{"formula": "Cs2AgP", "sg": "#63", "case": "temperature: 300", "xc": "Boltzmann equation in PET-MAD, on a structure that the potential relaxed and DFT didn't", "average lattice thermal conductivity at 300 K from the Boltzmann transport equation with a machine-learned potential [W/(m K)]": 0.79, "highest principal lattice thermal conductivity at 300 K from the Peierls–Boltzmann equation with a machine-learned force field [W/(m K)]": 1.00, "lattice thermal conductivity along the least conductive direction at 300 K (BTE, machine-learned potential) [W/(m K)]": 0.68, "max-to-min anisotropy ratio of the phonon thermal conductivity at 300 K from BTE calculations with a machine-learned force field": 1.47, "κL,avg (300 K, isotopically pure, BTE, MLIP) [W/(m K)]": 0.79, "MLIP-BTE average phonon linewidth normalized by frequency at 300 K [%]": 3.9}
{"formula": "SrPtO3", "sg": "#63", "case": "temperature: 300", "xc": "Boltzmann equation in PET-MAD, on a structure that the potential relaxed and DFT didn't", "average lattice thermal conductivity at 300 K from the Boltzmann transport equation with a machine-learned potential [W/(m K)]": 28.15, "highest principal lattice thermal conductivity at 300 K from the Peierls–Boltzmann equation with a machine-learned force field [W/(m K)]": 45.78, "lattice thermal conductivity along the least conductive direction at 300 K (BTE, machine-learned potential) [W/(m K)]": 13.94, "max-to-min anisotropy ratio of the phonon thermal conductivity at 300 K from BTE calculations with a machine-learned force field": 3.28, "κL,avg (300 K, isotopically pure, BTE, MLIP) [W/(m K)]": 28.52, "MLIP-BTE average phonon linewidth normalized by frequency at 300 K [%]": 0.8}